{"compound": "BaSrSn2", "space_group": "Cmcm", "method": "DFT (r2SCAN)", "mean Bader basin volume V_Bader of Ba [Å^3]": 31.0, "mean Bader basin volume V_Bader of Sr [Å^3]": 23.8, "mean Bader basin volume V_Bader of Sn [Å^3]": 46.6}
{"compound": "Ag3SnF7", "space_group": "Cm", "method": "DFT (r2SCAN)", "mean Bader basin volume V_Bader of Ag [Å^3]": 19.0, "mean Bader basin volume V_Bader of Sn [Å^3]": 9.0, "mean Bader basin volume V_Bader of F [Å^3]": 13.0}